Ge (Fd-3m) doped with 1.85 at.% substitutional Sn (8.1×10²⁰ cm⁻³) (periodic array of neutral dopants, at the undoped r2SCAN lattice, site symmetry -43m) was studied in r2SCAN (remark: not checked against measurements), where its mean nearest-neighbor distance of Sn equals 2.573 Å, its displacement of Sn from the lattice site equals 0.00 Å and its mean nearest-neighbor distance of the replaced atom in the undoped host equals 2.458 Å.
The recoil ejection of F from the surface of fluorinated MgO(111), with 13.1 bridging F per nm² (kick along the outward normal to the F atom, which has 3 F-Mg bonds to the surface and is outermost, 0.91 nm² cell at 0 K) was studied in r2SCAN (remark: on a coarse k-mesh that may miss the band edges), where its theoretical band gap of the slab (before the kick) equals 6.27 eV.
A vacant O lattice site in rhombohedral ZnInGaO4 (space group R3m) (ordered model, (3 Ga + 1 Zn)-coordinated O site, neutral) was studied in PBEsol (remark: its small supercell probably lowers the symmetry; a lower structure may have been missed; this charge state may not be the stable one), where its distance from the vacant site to Ga (the 3 nearest Ga) equals 1.81 Å and its distance from the vacant site to Zn (the nearest Zn) equals 2.61 Å.
Within r2SCAN-D4//ωB97X-D3(BJ), the electron-induced loss of a singly charged hydrogen cation from gas-phase S(O)H leaving neutral SO and 2 free electrons (remark: not checked against measurements) is found to have a thermochemical threshold energy at 0 K of 16.02 eV.
Within r2SCAN+rVV10, the reaction N-H* + PH2(tBu) → N-PH(tBu)* + H2 (PH2(tBu) = (tert-butyl)phosphine) on amorphous Si2N2O with 1.7 NH2, 3.4 OH and 3.4 NH per nm² (1.18 nm² cell) (remark: this method missed its lab check on barriers; its edge-sharing tetrahedra may be unusually reactive; one patch of a glass that a learned potential made; the slab has a lower form) is found to have an activation barrier (from the adsorbed state) of 2.36 eV and a transition-state energy (relative to the separated reactants) of 1.83 eV.
Within transition-state theory on optB88-vdW//r2SCAN+rVV10, the reaction HfCp(NMe2)3 → Hf(C5H5)(NMe2)2* + NMe2* (HfCp(NMe2)3 = (cyclopentadienyl)tris(dimethylamido)hafnium) at a full inhibitor layer of trimethoxy(propyl)silane (bound by Si(nPr)(OMe)3 → SiC6H15O3* + ½ H2; 1.9 per nm²) on bare Ru(0001) (1.57 nm² cell, gas at 10 Pa) (remark: not checked against measurements; a product has no bond to the surface, and might desorb; the inhibitors move aside, over an unknown barrier; the product can fall back, so it assumes a further step that takes 1 s; with estimated vibrations) is found to have a log10 of the net rate per site in s⁻¹, ignoring competing reactions (150 °C) of -32.9, a log10 of the net rate per site in s⁻¹, ignoring competing reactions (250 °C) of -30.5 and a log10 of the net rate per site in s⁻¹, ignoring competing reactions (350 °C) of -28.9.
A surface N atom (bonded to H and Si, and to Hf of the adsorbate; accepting an H bond from N; 0.1 Å above the adsorbate-free surface's top heavy atom) beside the adsorbed product of the step N-H* + Hf(OtBu)4 → N-Hf(OtBu)3* + tBuOH on β-Si3N4(0001) (6.0 NH2/nm², 6.0 NH/nm²) (coverage 0.67 per nm²) was studied in PBEsol ΔSCF on r2SCAN+rVV10 geometries (remark: its lab check passed, but had no case like this; the product may have lower forms), where its core-level N 1s binding energy (from the vacuum level of the adsorbate-free surface, calibrated to one measured line) equals 400.59 eV and its core-level N 1s binding-energy shift (relative to the substrate's own line) equals 0.03 eV.
aqueous-phase [Ag(NH2OH)(H2O)2]+ (trigonal planar, singlet, ligand bound by 1 amine N, protonated at O on N; ligand, in any protonation state: hydroxylamine) was studied in B3LYP-D4/C-PCM with 12 explicit outer waters, where its mean bond length from Ag to the ligand's amine N equals 2.214 Å, its mean bond length from Ag to water equals 2.357 Å, its number of hydrogen bonds donated to the outer waters equals 6 and its number of hydrogen bonds accepted from the outer waters equals 3.
Within r2SCAN on HSE06 geometries, interstitial Nb in diamond cubic Si (space group Fd-3m) (charge +2, spin 3/2, about Td symmetry, nucleus: Si with 4 Si at 2.35 to 2.36 Å, 5.96 Å from the atom with the most spin, mean of 12 alike) (remark: sensitive to the k-mesh; the isotropic part lacks core polarization) is found to have an isotropic ²⁹Si hyperfine coupling a of -2.22 MHz and an axial ²⁹Si hyperfine coupling b (A∥ = a + 2b) of -0.41 MHz.
Cu on Zn's site next to a vacancy of O in wurtzite ZnO (space group P63mc) (in its lowest form at each charge) was studied in DD-r2SCAN (remark: not checked against measurements), where its transition level above valence band (+1/-1) equals 2.33 eV, its pressure coefficient of the transition level's height above the valence band (+1/-1) equals -68 meV/GPa and its pressure coefficient of the transition level's depth below the conduction band (+1/-1) equals 83 meV/GPa.
Within r2SCAN+rVV10, Ti(OMe)4 adsorbed on bare RuAl(110) (coverage 1.00 per nm², intact) is found to have a net Bader charge on the adsorbate of -0.86 e and a work function change on adsorption of -0.97 eV.
polar orthorhombic (Pca21) HfO2 with La on 6.25% of the cation sites and Ta on 6.25% of the cation sites ((001) film at 0% biaxial strain, one quasi-random Hf28La2Ta2O64 cell, single domain, axis 1 the long one and 3 along the polarization as counted from fluorite) was studied in PBEsol (remark: not checked against measurements), where its piezoelectric constant e33 equals -1.47 C/m², its piezoelectric constant e31 equals -1.75 C/m², its piezoelectric constant e32 equals -1.38 C/m², its piezoelectric constant e15 equals -0.24 C/m² and its piezoelectric constant e24 equals 0.71 C/m².
the second transition state in the aqueous cleavage of the Si-O bond of Si(OH)-O at a corner of the prism Si6O9, on the edge between its two triangles, whose other corners bear H (a cluster model of SiO2) by HF (3 further explicit waters, etchant at 1 mol/L, associative path; at this point: 2 H transfers) was studied in B3LYP-D4/C-PCM, where its Si-O distance (bond to the leaving group) equals 1.946 Å and its magnitude of the imaginary frequency equals 204 cm-1.
the breaking of the Si-O bond in a cluster model of SiO2, Si(OH)3-OSiH3, on reaction with OH⁻ in the aqueous phase (1 further explicit water, etchant at 1 mol/L, associative path) was studied in DLPNO-CCSD(T)/CBS//B3LYP-D4 plus ωB97M-V/SMD solvation (remark: this method missed its lab check; the change with temperature is unreliable; with so few waters the separated reactants lie too high, so the etchant seems too reactive), where its log10 of the Eyring rate per bond in s⁻¹ (80 °C, 1 mol/L of etchant) equals 5.0.
Within LAK on r2SCAN geometries, an O atom (neighbours Ga at 1.81 Å (which has 3 O), Ga at 1.87 Å (4 O), In at 2.25 Å (5 O); 2.86 Å from the defect) at an O vacancy (charge +1; the missing O was bonded to 2 Ga and 1 Zn; nearest metals Ga at 1.8 Å, Ga at 1.8 Å, Zn at 2.7 Å, Ga at 3.5 Å and Zn at 3.5 Å) in In-Ga-Zn oxide (amorphous, 2:3:1 metal atomic ratio) (remark: a learned potential made the glass; this form is never the stable one in HSE06) is found to have a net s spin on the atom (in its PAW sphere) of 0.003 electrons and a net p spin on the atom (in its PAW sphere) of 0.068 electrons.
Within collision theory for hard spheres 5 Å across, the gas-phase oxidative addition Ir(MeCp) + HI → IrH(MeCp)I (remark: not checked against measurements; no saddle was found, and the real rate may be far lower; needs a change of spin, so may be far slower; may be far slower at low pressure) is found to have a log10 of an upper bound on the rate constant in cm³ molecule⁻¹ s⁻¹ (100 °C, singlet path, high-pressure limit) of -9.6, a log10 of an upper bound on the rate constant in cm³ molecule⁻¹ s⁻¹ (200 °C, singlet path, high-pressure limit) of -9.6, a log10 of an upper bound on the rate constant in cm³ molecule⁻¹ s⁻¹ (300 °C, singlet path, high-pressure limit) of -9.5 and a log10 of an upper bound on the rate constant in cm³ molecule⁻¹ s⁻¹ (400 °C, singlet path, high-pressure limit) of -9.5.
CoCp(CO)2 adsorbed on 4H-SiC(0001), with one OH on each top Si atom (coverage 1.02 per nm², intact) was studied in HSE06-D3//r2SCAN+rVV10 (remark: not checked against measurements; an idealized termination), where its adsorption energy (negative if bound) equals -0.57 eV.
Within r2SCAN, Al at the coincidence interface of Mo(110) with TiN(001) (substituting on the most open Mo site, one solute atom per 0.84 nm², matched at 12:10 surface cells, rotated by 26.2°, TiN strained by -1.9% and -4.1%) (remark: not checked against measurements; an idealized interface, with no sites tried inside the TiN) is found to have a segregation energy from a substitutional site in bulk Mo (negative if bound) of 0.34 eV.
An O atom (bonded to 3 In and 1 Ga; 3.79 Å from the defect) at an O vacancy (charge +2; the missing O was bonded to 3 In and 1 Zn; nearest metals Zn at 1.9 Å, In at 1.9 Å, In at 2.6 Å, In at 2.9 Å and In at 3.0 Å) in In-Ga-Zn oxide (amorphous, 3:1:2 metal atomic ratio) was studied in HSE06 on r2SCAN geometries (remark: such values missed their lab check; a learned potential made the glass), where its quadrupole coupling C_Q of ¹⁷O equals 4.29 MHz.
Within r2SCAN ΔSCF, a Ga atom (neighbours O at 1.88, 1.88, 1.88, 2.05 and 2.10 Å; nearest metal Zn at 2.95 Å) in In-Ga-Zn oxide (amorphous, 2:2:1 metal atomic ratio) (defect-free, quenched sample 2) (remark: not checked against measurements; a learned potential made the glass) is found to have a core-level Ga 2p binding-energy shift (relative to its element's mean in the defect-free film) of 0.05 eV.
an adatom of Se on the S face on free-standing monolayer WSSe (Janus 2H) was studied in HSE06, where its most stable charge with Fermi level in mid gap equals 0.00 e and its only stable charge equals 0.00 e.
Within RPBE//rev-vdW-DF2, C2H5_ad → CH3_ad + CH2_ad on NiSi(010) (Ni/Si-term., b < a < c) (remark: not checked against measurements) is found to have a reaction energy (each species adsorbed separately) of -0.28 eV.
Within r2SCAN ΔSCF on r2SCAN+rVV10 geometries, a C atom (in C9H24HfN3; bonded to 3 H and C; one of 3 alike) of the adsorbed product of the step O-H* + Hf(NEtMe)4 → O-Hf(NEtMe)3* + HNEtMe on hydroxylated β-Ga2O3(010), with 5.8 terminal OH and 5.8 bridging OH per nm² (coverage 0.73 per nm²) (remark: not checked against measurements; the product may have lower forms) is found to have a core-level C 1s binding-energy shift (relative to C bonded to 3 H and C in gaseous Hf(NEtMe)4) of -0.80 eV, an initial-state part of the C 1s shift (relative to C bonded to 3 H and C in gaseous Hf(NEtMe)4) of -0.01 eV and a final-state (screening) part of the C 1s shift (relative to C bonded to 3 H and C in gaseous Hf(NEtMe)4) of -0.79 eV.
Within scalar-relativistic CCSD(T), a pair of neutral Ar and Sc atoms in vacuum (lowest electronic state found, classical scattering by the repulsive part of the potential, by centre-of-mass energy) (remark: not checked against measurements) is found to have a momentum-transfer cross section (at 100 eV) of 3.62 Å², a momentum-transfer cross section (at 300 eV) of 2.01 Å², a momentum-transfer cross section (at 1000 eV) of 0.940 Å² and a momentum-transfer cross section (at 3000 eV) of 0.413 Å².